crystal	space group	case	functional	remark	result
1L-MoS2	-	one impact of a neutral 25 eV Xe atom, θ = 0°, impact point 0.1 Å from the topmost Mo, trajectory 1.77 Å and 1.80 Å from two uppermost S atoms, T = 0 K, depth measured downward from the host's top atom, negative above it	r2SCAN molecular dynamics	one trajectory, not a mean	kinetic energy of the projectile at t = 111.6 fs 0.21 eV; kinetic energy of the projectile at t = 196.6 fs 1.34 eV; kinetic energy of the projectile at t = 230.5 fs 3.86 eV; kinetic energy of the projectile at t = 255.4 fs 4.95 eV; kinetic energy of the projectile at t = 303.7 fs 5.23 eV
wurtzite GaN	P63mc	Al on Ga's site next to In on Ga's site, charge 0, atom: N with 1 Al at 1.87 Å, 2 Ga at 1.93 to 1.94 Å and 1 In at 2.11 Å, 1.9 Å from the defect	r²SCAN	-	QTAIM atomic charge of N in the ground state -1.79 e; Bader charge difference Δq of N (defective minus pristine crystal) -0.18 e
free-standing β-Ga2O3 (100) slab (C2/m phase) with 6 cation layers	-	Miller indices for a 12.2 × 3.0 × 5.8 Å cell, 2×1 supercell, unpassivated, 1 Al_Ga per 35 Å² cell, dopants in the central layers	r2SCAN+rVV10	not checked against measurements; the k-mesh can miss a band edge	IP (surface with the higher vacuum level) 7.34 eV; ionisation energy on the lower-vacuum-level side 7.22 eV; EA (higher-vacuum-level surface) 4.44 eV; electron affinity E_ea of the termination with the lower vacuum energy 4.32 eV; calculated bandgap (counting any surface states) 2.90 eV
perovskite SrHfO3 with 2 Bi for Sr and 1 Sr vacancy in 8 formula units	-	lowest arrangement found, stress-free, space group Pm, pseudocubic axes a ≤ b ≤ c	DFT-LDA	the same calculation in r2SCAN+rVV10 missed its lab check; the cell is polar, so this may be a frozen ferroelectric's response	soft-mode wavenumber along a 61 cm⁻¹; soft-mode frequency along the b axis 197 cm⁻¹; soft-mode frequency along the c axis 57 cm⁻¹; a-axis soft-mode contribution normalized to the a-axis ionic dielectric constant 0.13; proportion of the ionic dielectric response along b arising from the soft phonon 0.14; soft-mode share of the c-axis lattice permittivity 0.18
CH2C(CH)NCCHN adsorbed on CoSi2(110) exposing both Co and Si atoms	-	-	rev-vdW-DF2	-	shortest C–Si bond length between adsorbate and surface 1.86 Å; shortest C–Co bond length between adsorbate and surface 1.97 Å; shortest N–Si bond length between adsorbate and surface 1.76 Å; shortest N–Co bond length between adsorbate and surface 2.06 Å; length of the longest C-C bond within the adsorbed species 1.48 Å; d_max(C-N) within the adsorbate 1.43 Å
hafnium(IV) silicate	I4_1/amd	point defect Co_Hf, charge -3, spin 1, about C2v symmetry, nucleus: O with 1 Si at 1.60 Å, 1 Hf at 2.00 Å and 1 Co at 2.25 Å, 2.25 Å from the atom with the most spin, mean of 2 alike	DD-PBE0 on HSE06 geometries	-	isotropic ¹⁷O HFCC -10.1 MHz; uniaxial hyperfine constant b of the oxygen-17 nucleus (A∥ = a + 2b) -2.09 MHz; ¹⁷O quadrupolar coupling constant C_Q -3.62 MHz; site spin magnetisation (Voronoi-cell integration) 0.011 electrons
trinickel aluminide	Pm-3m	Cu₃Au-type, simple shear on the (111) plane in the [1-10] direction, other stress components relaxed	r²SCAN	-	shear force per unit deformed area at 1.4% shear strain 0.93 GPa; shear force per unit deformed area at 3.5% shear strain 2.33 GPa; shear force per unit deformed area at 7% shear strain 4.65 GPa; shear force per unit deformed area at 10.5% shear strain 6.13 GPa; shear force per unit deformed area at 12.2% shear strain 6.53 GPa; shear force per unit deformed area at 14% shear strain 6.73 GPa
an extra Mo atom in amorphous Zn2SiO4	-	charge 0, mean over cells	HSE06 on r2SCAN geometries	not checked against measurements; a learned potential made the glass; charge or spin leaves the guest in some cells; an electronic state is unsure; a saddle is unconfirmed; a lower path may be missing	activation barrier for moving 10 Å from the ground-state site 2.81 eV
amorphous In-Ga-Zn oxide (In:Ga:Zn = 1:3:6)	-	In atom (bonded to 5 O; 2.45 Å from the defect) at an O vacancy (charge +2; the missing O was bonded to 1 In and 3 Zn; nearest metals Zn at 2.0 Å, Zn at 2.0 Å, In at 2.4 Å, Zn at 2.5 Å and Zn at 2.9 Å)	HSE06 on r2SCAN geometries	such values missed their lab check, which had only other elements; a learned potential made the glass	indium-115 quadrupolar coupling C_Q -200 MHz
O_i near the Al2O3/Al0.25Ga0.75N(0001) interface	-	0.5 Å into the Al0.25Ga0.75N from interface 1, the Ga face, (0001), of Al0.25Ga0.75N against Al2O3, bonded to 1 Al + 3 Ga at charge +2, bonded to 1 Al + 2 Ga at charge -2	HISS	one site in one model; includes a wider rearrangement of the stack; the defect moves or rebonds away from this site; the same calculation in HSE06 missed its lab check	effective Hubbard correlation energy U of the defect at charge +1 0.60 eV
IGZO	R3m	point defect Pt_Ga, ordered cell, charge-neutral, 1 unpaired e⁻, isotropic average	PBEsol (partly with r2SCAN force constants) + T-matrix and Boltzmann transport	the same calculation in r2SCAN missed its lab check; leaves out scattering by the defect's spin or reorientation; the real, disordered material conducts heat much less well	300 K lattice thermal conductivity at a defect density of 1E17 cm-3 22.7 W/(m·K); κ_lat(300 K) at a defect concentration of 1×10¹⁸ cm⁻³ 22.5 W/(m·K); phonon thermal conductivity at 300 K and a defect density of 1 × 10¹⁹ cm⁻³ 20.7 W/(m·K); lattice thermal conductivity at 300 K for a defect concentration of 1 × 10²⁰ cm⁻³ 14.7 W/(m·K); phonon thermal conductivity at 300 K and a defect density of 1 × 10²¹ cm⁻³ 7.08 W/(m·K)
hydroxylated α-Al2O3(0001), with 15.3 bridging OH per nm²	-	band of the Al-O stretch of OH bonded to two Al and Hf (one mode per cell) at the reacting site before the step O-H* + O-Hf(OH)3* → (O)2Hf(OH)2* + H2O (earlier: HfCl4 binds at O-H and loses Cl as HCl, then H2O replaces the grafted group's Cl with OH, releasing HCl (three times)), 1.4 nm² cell	rev-vdW-DF2	not checked against measurements; less sure, as it couples to atoms that were held	absolute IR intensity A per cell (E-field perpendicular to the surface) 1.5 km/mol